| crystal | symmetry | system | method | computed Eg [eV] |
|---|---|---|---|---|
| LiLuTeSe | P-3m1 | start: r²SCAN | GW (G0W0 from r2SCAN) | 1.77 |
| CsNa2 | I4/mcm, No. 140 | - | DFT-r2SCAN | 0.00 |
| BaLaF5 | C2/c, No. 15 | - | DFT-HSE06 | 9.31 |
| Mg2TcO4 | Imma, No. 74 | - | DFT-HSE06 | 3.01 |
| MoNiSi | Cmcm, No. 63 | - | DFT-r2SCAN | 0.00 |
| MnTc2O8 | C2/c, No. 15 | - | DFT-HSE06 | 2.72 |
| Li4Cu2Te3 | I4/mmm, No. 139 | - | DFT-HSE06 | 2.35 |
| Be3SiB2 | I-42d | - | DFT-HSE06 | 0.47 |
| WOsIr3Cu5 | P4/mmm, No. 123 | NM calculation | DFT-PBE | 0.00 |
| Cs4Au3PH2 | Amm2 | - | DFT-HSE06 | 1.44 |
| Rb2Fe2O5 | P4/nmm, No. 129 | - | r2SCAN+U | 0.00 |
| Be3P4O13 | P1, No. 1 | - | DD-r2SCANH | 10.74 |